First-principles data

* BiTe2 (C2/m, monoclinic): r2SCAN and r2SCAN+rVV10 low-frequency dielectric constant 57.0
* GeSi2Se6 (C2/c): r2SCAN and r2SCAN+rVV10 low-frequency dielectric constant 9.3